According to r²SCANh, Ag8ReP7N16 (P-4) has a calculated band gap of 1.37 eV.
According to G0W0 with spin-orbit coupling, Tl3AsSe3 (R3m) has a calculated band gap of 1.27 eV. As measured, it has a band gap of 1.3 eV.
At the HSE06+D3 level, In3GaN4 (Pmn21) shows a calculated band gap of 1.27 eV.
According to evGW0, Be2GeSiN4 (Pmc21) has a calculated band gap of 6.25 eV.
At the DFT (r2SCAN) level, Si9P4S12 (I-43m) shows a calculated band gap of 3.09 eV.
At the hybrid DFT (HSE06) level, BaO3 (P-421m) shows a calculated band gap of 4.29 eV.
According to r²SCANh, Ag7MnHfV7F48 (C2/m) has a calculated band gap of 1.46 eV.
At the hybrid DFT (HSE06) level, AcBiAl2O6 (Imm2) shows a calculated band gap of 4.74 eV.
At the hybrid DFT (HSE06) level, CsYZnTe3 (Cmcm) shows a calculated band gap of 2.11 eV.
According to DFT (r2SCAN), Ca3SbN (P63/mmc) has a calculated band gap of 1.31 eV.
At the hybrid DFT (HSE06) level, Ac2Hf2O7 (Fd-3m) shows a calculated band gap of 5.95 eV.
According to G0W0 with spin-orbit coupling, BiIn2O3F3 (P-1) has a calculated band gap of 3.86 eV.
According to G0W0 with spin-orbit coupling, KBaHgS2F (Pmmn) has a calculated band gap of 2.60 eV.
According to DFT (r2SCAN), LiAuIn3Pb (Cmcm) has a calculated band gap of 0.00 eV.
At the hybrid DFT (HSE06) level, SrBeF4 (I41/a) shows a calculated band gap of 10.04 eV.
At the OFR2 level, epsilon carbide (Fe3C) shows a calculated band gap of 0.00 eV. When Fe3C (Pnma) is measured, the band gap is 0 eV (a metal, no gap).
According to G0W0 with spin-orbit coupling, GeTeO5 (P21/c) has a calculated band gap of 2.96 eV.
According to hybrid DFT (HSE06), ReTe2 (P-1) has a calculated band gap of 0.81 eV.
At the HSE06 with spin-orbit coupling level, LiAg3Se2 (Pn-3m) shows a calculated band gap of 0.00 eV.
According to hybrid DFT (HSE06), (NH4)6Tl3Mg8RuF27 (P1) has a calculated band gap of 4.22 eV.
According to hybrid DFT (HSE06), RbMoS2 (P21/m) has a calculated band gap of 1.40 eV.
According to G0W0 with spin-orbit coupling, MgTe (P-3m1) has a calculated band gap of 3.46 eV. Experiment gives MgTe (phase not stated) a band gap of 3.49 eV.
According to PBE0, Y2Zr5O13 (P1) has a calculated band gap of 6.48 eV.
At the r²SCAN+U level, Cu3HfTa3O11 (P63/m) shows a calculated band gap of 2.16 eV.